Simulation summary

When Mg2CdSn2S5 in R3m is calculated with GGA-PBEsol, the harmonic mean of the directional hole effective masses is 0.446 m0.

When monoclinic ordered Ag$_2$Si$_{0.5}$Ge$_{0.5}$S$_3$ in Cm, monoclinic is calculated with r²SCAN, the harmonic mean of the directional hole effective masses is 1.003 m0.

We ran GGA-PBEsol on tetragonal Sr$_2$Ca$_2$Sb$_2$Se in I4/mmm, tetragonal (at the lattice parameters of Sr$_2$Ca$_2$Sb$_2$S) and found that its harmonic mean of the directional hole effective masses is 0.330 m0.

We ran BLYP on titanite-type CaSi$_2$O$_5$ in C2/c, monoclinic (remark: doubtful) and found that its harmonic mean of the directional hole effective masses is 2.537 m0.

We ran LAK on a sheet of ScSbSe$_3$ (biaxial strain ε$_∥$ = +0.8%) and found that its harmonic mean of the directional hole effective masses is 0.456 m0, its energy relative to the unstrained structure is 1.026 meV atom⁻¹ and its average in-plane stress σ$_{2D}$ (+ tensile, − compressive) is 0.830 N/m.

When orthorhombic MnGeO$_2$ in Cmc2$_1$, orthorhombic ((010)-plane biaxial strain: +2%) is calculated with mBJ (remark: doubtful), the harmonic mean of the directional hole effective masses is 2.251 m0.

We ran HSEsol on trigonal GaAl$_4$BSb$_6$ in P3m1, trigonal (remark: doubtful: the gap is so narrow that the bands may be inverted) and found that its harmonic mean of the directional hole effective masses is 0.134 m0.

When monoclinic CaTiBr$_5$ in C2/c, monoclinic is calculated with vdW-DF2 (remark: doubtful), the harmonic mean of the directional hole effective masses is 3.810 m0.